DFT results

At the r²SCAN+rVV10 level, Ba2NH (P-3m1) shows a formation energy of -0.73 eV atom⁻¹.

At the diffusion Monte Carlo on cohesion (with LDA's fixed nodes, against r²SCAN+rVV10) level, AlPNCl5 (No. 2) shows a diffusion Monte Carlo correction to the cohesive energy of -0.07 eV atom⁻¹.